crystal & space group & case & lab value & theory & remark & result \\
\hline
PbSiCS & R3m & sheet, 1 layer & - & r2SCAN meta-GGA & doubtful: it includes the strain energy of another functional's geometry & formation energy from the elements 0.36 eV/atom \\
ZrTiSe2Te2 & - & neutral Se antisite on the Te site (Se_Te) (next to 1 Ti and 2 Zr) in a sheet, 36-atom cell, from the pure elements & - & r2SCAN meta-GGA & doubtful: it includes the strain energy of another functional's geometry & defect formation energy -0.73 eV \\
cubic TaW & Pm-3m & - & - & r2SCAN meta-GGA & - & density of states N(E) averaged over approximately E_F ± 0.4 eV 0.665 states/eV per atom; directionally averaged bare plasma frequency 8.238 eV; orientationally averaged ρλ figure of merit 6.098 10⁻¹⁶ Ω m² \\
tetragonal SrCu2Sb2(100) & P4/nmm & 11.3 Å film & - & r2SCAN meta-GGA & - & avg. NN distance r_NN 2.734 Å; slab thickness between the outermost nuclei 9.517 Å; shortest interatomic contact 2.547 Å \\
LuGa3 & - & film, in (111) orientation,, about 10 Å thick, with Tl for the outermost Ga & - & DFT (PBE) & - & avg. NN distance r_NN 2.949 Å; geometric thickness (center to center of the outermost atoms) 8.849 Å; minimum distance d_min from a substitution site to any atom in the rest of the slab 3.121 Å \\
Mg6TeSeO12 & R-3 & - & - & DFT (PBEsol) & - & C44 79.56 GPa; highest phonon frequency at q = 0 for the cell used in the calculation 778.1 cm^-1; Mg3TeO6–Mg3SeO6 mixing energy (R-3 endmembers as reference) 8.923 meV per atom; isotropic Poisson ratio (VRH) 0.266; aggregate compressional wave velocity V_P 7.458 km s⁻¹; polycrystalline shear wave velocity 4.213 km s⁻¹ \\
GeSiS4 & I-4 & B substituting for Ge, 1 in 5 & - & DFT (PBE) & doubtful & total spin moment m_s of the cell 1 μ_B \\
WZ indium monophosphide(11-20) & - & 8.4 Å film & InP (F-43m): surface energy 0.86 J/m² ((110) face, fracture surface energy) & Vashishta (force field) & - & surface energy per unit area 0.52 J/m² \\